First-principles data

Formula & Space group & System & Method & Antimony isomer shift referenced to InSb [mm/s] & Nuclear quadrupole coupling constant of antimony [mm/s] & Principal component of the electric field gradient at the antimony site [×10²¹ V/m²] & Quadrupole asymmetry parameter for antimony \\
\hline
La4S2SbSn & P2/m, monoclinic & 121Sb Mössbauer spectroscopy & r2SCAN+rVV10 & 1.12 & -1.16 & 2.65 & 0.43 \\
AuO4Sb & Cmmm, orthorhombic & 121Sb Mössbauer spectroscopy & r2SCAN+rVV10 & 7.46 & 7.12 & 16.2 & 0.99 \\